Substitutional sulfur on the selenium site (S_Se) (site 1 of 2) in orthorhombic BaGa2Se4 [Cccm, No. 66] (sublattice concentration 1/16) was studied in PBEsol, where its energy of substitution equals -0.22 eV.
Substitutional molybdenum on the silicon site (Mo_Si) in stannite Cu2HgSiTe4 [I-42m, No. 121] (sublattice concentration 1/5) was studied in SevenNet-l3i5 (machine-learned potential), where its energy of substitution equals 1.59 eV.
Within PET-OMat-S+D3(BJ) (machine-learned potential), substitutional lead on the rhodium site (Pb_Rh) in orthorhombic ScZnRhO4 [Imma, No. 74] (sublattice concentration 1/4) is found to have an energy of substitution of 0.44 eV.
Substitutional hafnium on the yttrium site (Hf_Y) (15-fold site) in hexagonal Y5As3 [P6_3/mcm, No. 193] (sublattice concentration 1/20) was studied in PBEsol, where its energy of substitution equals 1.05 eV.
Within PBEsol, Hf substituting for Mg in antifluorite Mg2Ge [Fm-3m] (1 in 16) is found to have an energy of substitution of 0.78 eV.
Within LDA, substitutional gold on the phosphorus site (Au_P) (site 4 of 5) in monoclinic BeP2 [C2/c, No. 15] (sublattice concentration 1/32) (remark: doubtful: it includes the strain energy of another functional's geometry) is found to have an energy of substitution of 1.48 eV.
Within LDA, substitutional phosphorus on the tin site (P_Sn) in tetragonal ZnSnSb2 [I-42d, No. 122] (sublattice concentration 1/8) (remark: doubtful: it includes the strain energy of another functional's geometry) is found to have an energy of substitution of 1.00 eV.
Within LDA, substitutional molybdenum on the chromium site (Mo_Cr) in cubic HfCrRuAl [F-43m, No. 216] (sublattice concentration 1/8) is found to have an energy of substitution of 0.61 eV.
Si substituting for N in r-BN [R3m] (1 in 32) was studied in rVV10, where its energy of substitution equals 8.55 eV.
Within AM05, substitutional lead on the silver site (Pb_Ag) (next to 3 Te) in hexagonal ordered RbAgSe0.5Te0.5 [P-6m2, No. 187] (sublattice concentration 1/8) (remark: doubtful: it includes the strain energy of another functional's geometry) is found to have an energy of substitution of 1.13 eV.
Substitutional zinc on the cadmium site (Zn_Cd) in stannite Cu2CdSnTe4 (sublattice concentration 1/4) was studied in SCAN+rVV10 (remark: doubtful: it includes the strain energy of another functional's geometry), where its energy of substitution equals 0.05 eV.
Substitutional indium on the zinc site (In_Zn) in tetragonal AgZn2MnS4 [I-42m, No. 121] (sublattice concentration 1/8) was studied in PBEsol, where its energy of substitution equals 0.04 eV.
Substitutional manganese on the copper site (Mn_Cu) in orthorhombic Mg4La2PtCu [Amm2, No. 38] (sublattice concentration 1/4) was studied in PBEsol (remark: doubtful), where its energy of substitution equals 1.34 eV.
Within vdW-DF-cx, Ga substituting for Si in Sr2SiO4 [Fddd] (1 in 6) (remark: doubtful: it includes the strain energy of another functional's geometry) is found to have an energy of substitution of 5.56 eV.
Within rev-vdW-DF2, substitutional copper on the silver site (Cu_Ag) (4-fold site) in tetragonal Ba2PdAg3Sb4 [P-4m2, No. 115] (sublattice concentration 1/12) (remark: doubtful: it includes the strain energy of another functional's geometry) is found to have an energy of substitution of 0.05 eV.
Substitutional cobalt on the nickel site (Co_Ni) in orthorhombic Sc5Ni2Sn [Fmmm, No. 69] (sublattice concentration 1/8) was studied in r2SCAN, where its energy of substitution equals 0.56 eV.
Substitutional germanium on the silicon site (Ge_Si) in cubic Ni7Si [Fm-3m, No. 225] (sublattice concentration 1/4) was studied in PBEsol, where its energy of substitution equals 0.73 eV.
La substituting for Y in Y2PdGa [Fm-3m] (1 in 16) was studied in HSE06, where its energy of substitution equals 0.38 eV.
Within optB88-vdW, substitutional tantalum on the hafnium site (Ta_Hf) in monoclinic ordered Hf0.5Ti0.5Te2 [P2/m, No. 10] (sublattice concentration 1/4) is found to have an energy of substitution of 1.84 eV.
Substitutional cadmium on the indium site (Cd_In) in cubic Sr3InO [Pm-3m, No. 221] (sublattice concentration 1/8) was studied in AM05 (remark: doubtful: it includes the strain energy of another functional's geometry), where its energy of substitution equals 0.86 eV.
Within MACE-MPA-0 (machine-learned potential), substitutional tantalum on the niobium site (Ta_Nb) in monoclinic Sr2NbN3 [C2/c, No. 15] (sublattice concentration 1/4) is found to have an energy of substitution of -0.61 eV.
Substitutional hafnium on the magnesium site (Hf_Mg) in wurtzite MgTe (sublattice concentration 1/18) was studied in rMS-RPBEl (remark: doubtful: it includes the strain energy of another functional's geometry), where its energy of substitution equals 3.11 eV.
Substitutional titanium on the scandium site (Ti_Sc) (site 2 of 3) in monoclinic Sc5Ir6Sn [C2/m, No. 12] (sublattice concentration 1/10) was studied in BEEF-vdW, where its energy of substitution equals 0.53 eV.
Within PBEsol, substitutional titanium on the niobium site (Ti_Nb) (11-fold site) in orthorhombic Nb5Si3 [Fmmm, No. 69] (sublattice concentration 1/20) is found to have an energy of substitution of -0.27 eV.
Substitutional scandium on the zirconium site (Sc_Zr) in hexagonal ZrZn3 [P6_3/mmc, No. 194] (sublattice concentration 1/6) was studied in LDA (remark: doubtful: it includes the strain energy of another functional's geometry), where its energy of substitution equals -0.10 eV.
Hf substituting for Ga in GaS [R-3m] (1 in 14) was studied in r2SCAN+D3(BJ), where its energy of substitution equals 0.77 eV.
Ta substituting for Nb (site 3 of 6) in HfNb6MoN8 [Pmm2] (1 in 12) was studied in SevenNet-0 (machine-learned potential), where its energy of substitution equals -0.36 eV.
Within r2SCAN, Br substituting for Se (next to 1 Mg, 3 Pb and 2 Sn) in MgPb2SnSe4 [P-1] (1 in 16) is found to have an energy of substitution of 0.38 eV.
Within PET-OMAD-S (machine-learned potential), substitutional zirconium on the titanium site (Zr_Ti) (next to 3 Al, 12 Mn and 1 Ti) in trigonal Ti3Mn8Al [P3m1, No. 156] (sublattice concentration 1/9) is found to have an energy of substitution of 0.38 eV.
Within HSE06, Cd substituting for Al (12-fold site) in IrCuAl2 [Cmme] (1 in 24) (remark: doubtful) is found to have an energy of substitution of 1.63 eV.
Substitutional hafnium on the tantalum site (Hf_Ta) (4-fold site) in orthorhombic Ta5B2P [Fmmm, No. 69] (sublattice concentration 1/20) was studied in PBEsol, where its energy of substitution equals 0.57 eV.
Substitutional iridium on the nickel site (Ir_Ni) in a sheet of NiS2 (sublattice concentration 1/8) was studied in PBEsol, where its energy of substitution equals 1.17 eV.